Computed values

* tetragonal WCaO<sub>4</sub> (112) surface: r2SCAN ΔE<sub>ads</sub> of undissociated H<sub>2</sub> at the r²SCAN level -0.17 eV
* Cu4SbP10 (space group R3m), (10-11) surface: r2SCAN ΔE<sub>ads</sub> of undissociated H<sub>2</sub> at the r²SCAN level -0.20 eV
* LiGaGe-type ZnLiSb (10-10) surface: r2SCAN ΔE<sub>ads</sub> of undissociated H<sub>2</sub> at the r²SCAN level -0.07 eV
* GaFe<sub>7</sub> (001) surface (space group I4/mmm): r2SCAN ΔE<sub>ads</sub> of undissociated H<sub>2</sub> at the r²SCAN level -0.07 eV
* Ti2NbGe2 (space group P4/mbm), (211) surface: r2SCAN ΔE<sub>ads</sub> of undissociated H<sub>2</sub> at the r²SCAN level -0.46 eV
* AlZr<sub>2</sub>N MAX phase (10-10) surface: r2SCAN ΔE<sub>ads</sub> of undissociated H<sub>2</sub> at the r²SCAN level -0.28 eV
* Zr<sub>3</sub>FeI<sub>3</sub> (001) surface (space group P2<sub>1</sub>/m): r2SCAN ΔE<sub>ads</sub> of undissociated H<sub>2</sub> at the r²SCAN level -0.11 eV
* Ga<sub>3</sub>Ca<sub>2</sub> (112) surface (space group Immm): r2SCAN ΔE<sub>ads</sub> of undissociated H<sub>2</sub> at the r²SCAN level -0.13 eV
* MoNiP2 (space group P63/mmc), (0001) surface: r2SCAN ΔE<sub>ads</sub> of undissociated H<sub>2</sub> at the r²SCAN level -0.86 eV
* Mg<sub>2</sub>Ge<sub>2</sub>As<sub>3</sub>P (30-1) surface (space group C2): r2SCAN ΔE<sub>ads</sub> of undissociated H<sub>2</sub> at the r²SCAN level -0.11 eV
* LaB3O6 (space group C2/c), (10-1) surface: r2SCAN ΔE<sub>ads</sub> of undissociated H<sub>2</sub> at the r²SCAN level -0.10 eV
* Ni<sub>2</sub>YSi<sub>2</sub> (103) surface (space group I4/mmm): r2SCAN ΔE<sub>ads</sub> of undissociated H<sub>2</sub> at the r²SCAN level -0.36 eV